Calculated properties

compound & symmetry & method & result \\
\hline
hexagonal yttrium hafnium antimonide (Y$_{3}$HfSb$_{5}$) & P6$_{3}$/mcm & r2SCAN+rVV10 & average QTAIM atomic volume of Y 16.6 Å^3; average QTAIM atomic volume of Hf 15.8 Å^3; average QTAIM atomic volume of Sb 33.2 Å^3 \\
orthorhombic GdZn$_{2}$ intermetallic & Imma & r2SCAN & N_5d(E$_{F}$) of Gd in states/(eV·Gd atom) 1.28; N_4f(E$_{F}$) of Gd in states/(eV·Gd atom) 0.045; N_3d(E$_{F}$) of Zn in states/(eV·Zn atom) 0.013 \\